First-principles data

With HSE06, we obtain for hexagonal SrIr5 [No. 191] a heat of formation of 0.1 eV per atom.
With HSE06, we obtain for V5Si [Cmmm] (remark: doubtful: it includes the strain energy of another functional's geometry) a heat of formation of -0.4 eV per atom.
With HSE06, we obtain for VTa [Cmmm] (remark: doubtful: it includes the strain energy of another functional's geometry) a heat of formation of 0.1 eV per atom.
Calculations on trigonal In6P3AsSb2 [No. 156] with r²SCAN yield a heat of formation of -0.3 eV per atom.
With MS-PBEl, we obtain for MgYLa2O [P4/mmm] a heat of formation of -1.2 eV per atom.
With RPA@PBEsol, we obtain for rhombohedral IrAl4 [No. 166] (remark: doubtful: it includes the strain energy of another functional's geometry) a heat of formation of -0.3 eV per atom.
With HSE06, we obtain for rhombohedral CaSrBiAsO6 [No. 146] a heat of formation of -1.9 eV per atom.
With r2SCAN+rVV10, we obtain for tetragonal Mg3HgO4 [No. 123] (remark: doubtful: it includes the strain energy of another functional's geometry) a heat of formation of -2.2 eV per atom.
With PBEsol, we obtain for monoclinic Cs4Ca2Te3S [No. 8] a heat of formation of -1.3 eV per atom.
Calculations on triclinic Zn2CdAl2Se6 [No. 1] with SevenNet-0 (machine-learned potential) yield a heat of formation of -0.8 eV per atom.
Calculations on rhombohedral CsYIn2Cl6 [No. 146] with HSE06 yield a heat of formation of -1.8 eV per atom.
With PBEsol, we obtain for Ta2Nb3TiC6 [P3m1] a heat of formation of -0.7 eV per atom.